DFT results

Compound; Space group; Case; Functional; Remark; Result
trigonal PbHgZn2Te4; P3m1; -; BEEF-vdW; -; electron effective mass m* 0.12 mₑ
monoclinic Sn3Sc6Te11Se; Cm; -; rev-vdW-DF2; -; orientationally averaged effective hole mass (harmonic average) 0.502 mₑ
Co5Si; Cmmm; -; MACE-MPA-0 (machine-learned potential); without LO-TO splitting; top zone-centre optical mode 275 cm⁻¹
K5AuCl4; C2/m; -; DFT (PBEsol); -; orientationally averaged effective hole mass (harmonic average) 2.011 mₑ
tetragonal SrAl2ZrO6; P4/mmm; -; SevenNet-0 (machine-learned potential); without LO-TO splitting; top zone-centre optical mode 846 cm⁻¹
La4In2O; I4/mmm; -; DFT (PBEsol); -; frequency of the lowest Γ-point optical mode (negative values denote imaginary frequencies) 52.83 cm⁻¹
tetragonal HfTa3Cr4; P4/mmm; -; PET-OMat-S (machine-learned potential); -; K0 179 GPa
Sn2BiNbO6; R3; -; AK13; -; orientationally averaged effective hole mass (harmonic average) 0.763 mₑ
hexagonal PtCo7; P-6m2; -; HSE06 hybrid DFT; -; calculated band gap 0.00 eV
tetragonal VCrPt6; P4/mmm; (001)-plane biaxial strain: +1.5%, cell clamped out of plane; DFT-LDA; -; "near-Fermi-level density of states (DOS, window half-width ≈ 0.2 eV) 1.040 states/eV per atom; spin polarisation of the electronic states near the Fermi level 56.45 %; max. atomic spin moment ms 2.963 Bohr magnetons"
rhombohedral TiVMo2O6; R3; -1% [0001] uniaxial strain; HSE06 hybrid DFT; doubtful; max. atomic spin moment ms 2.026 Bohr magnetons
C8H7BrO2Ru; P-1; -; HSE06+D3(BJ); -; calculated minimum direct band gap 3.760 eV
orthorhombic Ni2PtSi; Pmma; -; r2SCAN meta-GGA; doubtful: the cell's symmetry or starting geometry may have kept it from a lower structure; near-Fermi-level density of states (DOS, window half-width ≈ 0.2 eV) 0.609 states/eV per atom
orthorhombic VFeIrNi; Pmmm; (001) plane strained biaxially by +1%; r2SCAN meta-GGA; doubtful; calculated band gap 0.00 eV
rhombohedral TiSHBr; R3m; cell parameters taken from TiSHCl; HSE06+D3; -; "mean distance to the closest neighbouring atom 2.184 angstrom; avg. NN distance at the Br site (6 neighbors) 2.603 angstrom"
TaZrSTe3; P3m1; -; rev-vdW-DF2; -; frequency of the lowest Γ-point optical mode (negative values denote imaginary frequencies) 23.01 cm⁻¹
SrBiFeSnO6; R3; on the lattice of SrBiFeTiO6; r2SCAN meta-GGA; -; "second-order elastic constant C44 78.71 GPa; max. atomic spin moment ms 4.038 Bohr magnetons; ν (Hill average) 0.317; isotropic aggregate VP 6.008 km s⁻¹; polycrystalline shear wave velocity 3.109 km s⁻¹; elastic Debye temperature θD 448.1 K"
hexagonal SnSiFe6Ge4; P6/mmm; -; MACE-MPA-0 (machine-learned potential); -; frequency of the lowest Γ-point optical mode (negative values denote imaginary frequencies) 74.31 cm⁻¹
tetragonal MnFe5In4; P4/mmm; -; HSE06 hybrid DFT; -; "near-Fermi-level density of states (DOS, window half-width ≈ 0.2 eV) 0.351 states/eV per atom; spin polarisation of the electronic states near the Fermi level -38.00 %; max. atomic spin moment ms 3.583 Bohr magnetons"
cubic uranium dodecaboride (UB12); Fm-3m; -; HSE06 hybrid DFT; -; near-Fermi-level density of states (DOS, window half-width ≈ 0.4 eV) 0.185 states/eV per atom
trigonal ordered Ga0.875Al0.125S; P3m1; -; PBEsol+D3(BJ); -; orientationally averaged effective hole mass (harmonic average) 0.616 mₑ
monoclinic Cs2LaYO4; P2/m; -; HSE06 hybrid DFT; -; average volume per atom 19.7 Å3/atom
tetragonal EuPtGe3; I4mm; -; LDA (VWN); doubtful: the average over energy may be far from the value at the Fermi level itself, and can even change the other way; "near-Fermi-level density of states (DOS, window half-width ≈ 0.2 eV) 0.692 states/eV per atom; spin polarisation of the electronic states near the Fermi level 52.94 %"
tetragonal LaPtAuPb2; P4/nmm; -; r2SCAN meta-GGA; -; E_form -0.60 eV/atom
monoclinic Li3GaH6; C2/m; -; PET-OMat-S (machine-learned potential); -; frequency of the lowest Γ-point optical mode (negative values denote imaginary frequencies) 173.0 cm⁻¹
orthorhombic tellurium disulfide (TeS2); P212121; -; rev-vdW-DF2; -; K0 17 GPa
CoNi2Pd2Cu3; P4mm; -; PET-OMat-S (machine-learned potential); -; frequency of the lowest Γ-point optical mode (negative values denote imaginary frequencies) 117.4 cm⁻¹
tetragonal carbon diselenide (CSe2); P42/mnm; at 1.5 gigapascals; PET-MAD-S 1.6+D3(BJ) (machine-learned potential); -; "second-order elastic constant C44 5.98 GPa; ν (Hill average) 0.357"
rhombohedral KBa2O6Cl; R-3m; -; DFT (PBEsol); -; K0 93 GPa
orthorhombic Ta2Ag; Fmmm; -; PET-OMAD-S (machine-learned potential); -; K0 166 GPa
rhombohedral YNi4SnAl2; R-3m; -; r2SCAN meta-GGA; -; "second-order elastic constant C33 98.27 GPa; second-order elastic constant C44 30.92 GPa; ν (Hill average) 0.320; isotropic aggregate VP 4.722 km s⁻¹; polycrystalline shear wave velocity 2.430 km s⁻¹; elastic Debye temperature θD 324.4 K"
C12H12N2Te2; P-1; +3% uniaxial strain along [001]; optB88-vdW; -; calculated band gap 1.32 eV